Computed values

Within r2SCAN, W2GaC (space group R3m) is found to have a density of states N(E) averaged over approximately EF ± 0.2 eV of 0.596 states/eV per atom and a Fermi velocity averaged over the Fermi surface of 4.438 10⁵ m/s.

Within optB88-vdW, NaLiAu2F8 (space group C2/m) is found to have a calculated band gap of 2.18 eV.